Computed values

ωB97X-D3(BJ) gives the gas-phase reaction Si(CH3)2(N(CH3)2)2 + HOSiH2OSiH2OH → Si(CH3)2(N(CH3)2)(OSiH2OSiH2OH) + HN(CH3)2 (path: proton relay through the neighboring OH; second reactant: a molecular model of a pair of neighbouring silanols; surface modeled: silica) an activation entropy at 298 K and 1 bar (from separated reactants, singlet path) of -273.7 J/(mol K) and a zero-point contribution to the activation enthalpy (from separated reactants, singlet path) of 14.6 kJ/mol.
ωB97X-D3(BJ) predicts that the gas-phase silylation Ru(dmpd)2 + SiH4 → Ru(SiH3)(dmpd) + Hdmpd (Hdmpd: 2,4-dimethyl-1,3-pentadiene, dmpd: 2,4-dimethylpentadienyl) has an activation entropy at 298 K and 1 bar (from separated reactants, singlet path) of -151.3 J/(mol K) and a zero-point contribution to the activation enthalpy (from separated reactants, singlet path) of 5.2 kJ/mol.
ωB97X-D3(BJ) gives the gas-phase reaction Si(CH3)3(N(CH3)2) + cyclo[OSiH2OSiH2] → Si(CH3)3(OSiH2OSiH2N(CH3)2) (second reactant: a molecular model of a siloxane ring of two Si; surface modeled: silica) an activation entropy at 298 K and 1 bar (from separated reactants, singlet path) of -205.2 J/(mol K) and a zero-point contribution to the activation enthalpy (from separated reactants, singlet path) of 12.0 kJ/mol.
ωB97X-D3(BJ) gives the gas-phase reaction Si(CH3)3(N(CH3)2) + cyclo[OSiH2OSiH2OSiH2OSiH2] → Si(CH3)3(OSiH2OSiH2OSiH2OSiH2N(CH3)2) (second reactant: a molecular model of a siloxane ring of four Si; surface modeled: silica) an activation entropy at 298 K and 1 bar (from separated reactants, singlet path) of -239.0 J/(mol K) and a zero-point contribution to the activation enthalpy (from separated reactants, singlet path) of 13.1 kJ/mol.
ωB97X-D3(BJ) predicts that the gas-phase silylation Ru(Me-amd)2(CO)2 + SiH4 → Ru(Me-amd)(SiH3)(CO)2 + HMe-amd (HMe-amd: N,N'-dimethylacetamidine, Me-amd: N,N'-dimethylacetamidinate) has an activation entropy at 298 K and 1 bar (from separated reactants, singlet path) of -179.0 J/(mol K) and a zero-point contribution to the activation enthalpy (from separated reactants, singlet path) of 9.3 kJ/mol.
ωB97X-D3(BJ) predicts that the gas-phase addition of H2 to OsO4 to form OsO2(OH)2 has an activation entropy at 298 K and 1 bar (from separated reactants, singlet path) of -112.1 J/(mol K) and a zero-point contribution to the activation enthalpy (from separated reactants, singlet path) of 13.0 kJ/mol.
ωB97X-D3(BJ) gives the gas-phase oxidative-addition pathway from Rh(CH2CHCH2)(CO)2 + NH3 to RhH(CH2CHCH2)(NH2)(CO)2 an activation entropy at 298 K and 1 bar (from separated reactants, singlet path) of -148.9 J/(mol K) and a zero-point contribution to the activation enthalpy (from separated reactants, singlet path) of -2.3 kJ/mol.
ωB97X-D3(BJ) gives the gas-phase protolysis MoH2Cp2 + HCl → MoHCp2Cl + H2 an activation entropy at 298 K and 1 bar (from separated reactants, singlet path) of -132.5 J/(mol K) and a zero-point contribution to the activation enthalpy (from separated reactants, singlet path) of 2.2 kJ/mol.
ωB97X-D3(BJ) (ωB97X-V for some structures) predicts that the gas-phase reaction MoOF4 + cyclo[NHSiH2NHSiH2] → MoO(cyclo[NSiH2NHSiH2])F3 + HF (second reactant: a molecular model of a silazane ring of two Si; surface modeled: silicon nitride) (remark: a structure keeps a stray imaginary mode) has an activation entropy at 298 K and 1 bar (from separated reactants, singlet path) of -172.2 J/(mol K) and a zero-point contribution to the activation enthalpy (from separated reactants, singlet path) of -5.9 kJ/mol.
ωB97X-D3(BJ) (ωB97X-V for some structures) predicts that the gas-phase reaction Ru(C6H6) + Si(OH)(NH2)3 → RuH(OSi(NH2)3)(C6H6) (second reactant: a molecular model of a silanol on nitride; surface modeled: silicon nitride) (remark: another of the model's groups binds in the highest saddle, which may lie too low) has an activation entropy at 298 K and 1 bar (from separated reactants, singlet path) of -196.2 J/(mol K) and a zero-point contribution to the activation enthalpy (from separated reactants, singlet path) of -1.4 kJ/mol.
ωB97X-D3(BJ) gives the gas-phase reaction Ir(acac)(COD) + H2 → IrH2(acac)(COD) (acac: acetylacetonate, cod: 1,5-cyclooctadiene) an activation entropy at 298 K and 1 bar (from separated reactants, singlet path) of -117.1 J/(mol K) and a zero-point contribution to the activation enthalpy (from separated reactants, singlet path) of 12.7 kJ/mol.
ωB97X-D3(BJ) predicts that the gas-phase addition OsO4 + NH3 → OsO3(NH2)(OH) has an activation entropy at 298 K and 1 bar (from separated reactants, singlet path) of -140.7 J/(mol K) and a zero-point contribution to the activation enthalpy (from separated reactants, singlet path) of 0.1 kJ/mol.
ωB97X-D3(BJ) predicts that the gas-phase addition of SiH2Cl2 to MoO2F2 to form MoO(SiH2ClO)ClF2 has an activation entropy at 298 K and 1 bar (from separated reactants, singlet path) of -176.7 J/(mol K) and a zero-point contribution to the activation enthalpy (from separated reactants, singlet path) of 4.2 kJ/mol.
ωB97X-D3(BJ) gives the gas-phase reaction RhCl(PF3)2 + HCOOH → Rh(HCOO)(PF3)2 + HCl an activation entropy at 298 K and 1 bar (from separated reactants, singlet path) of -185.5 J/(mol K) and a zero-point contribution to the activation enthalpy (from separated reactants, singlet path) of -8.9 kJ/mol.
ωB97X-D3(BJ) predicts that the gas-phase silylation HfI4 + SiH4 → Hf(SiH3)I3 + HI has an activation entropy at 298 K and 1 bar (from separated reactants, singlet path) of -115.5 J/(mol K) and a zero-point contribution to the activation enthalpy (from separated reactants, singlet path) of -5.2 kJ/mol.
ωB97X-D3(BJ) gives the ligand-exchange pathway from SiH2Cl2 + AlCl3 to SiHCl3 + AlHCl2 in the gas phase an activation entropy at 298 K and 1 bar (from separated reactants, singlet path) of -169.4 J/(mol K) and a zero-point contribution to the activation enthalpy (from separated reactants, singlet path) of 2.8 kJ/mol.